DFT results

DFT-HSE06 gives SrAgBiSe3 (010) [P2_1/m, no. 11] (4.2 Å film) a computed E_g^dir of 2.505 eV.
r²SCAN+rVV10 predicts that La2TaN3O (100) [Immm, no. 71] (7.9 Å film) has a computed E_g^dir of 1.380 eV.
r²SCAN+SOC predicts that the (001) surface of TlCO2H [Pnna] (11.7 Å film) has a computed E_g^dir of 3.302 eV.
DFT (LDA) predicts that SnSi4C (100) [Imm2, no. 44] (3.6 Å film) has a computed E_g^dir of 1.175 eV.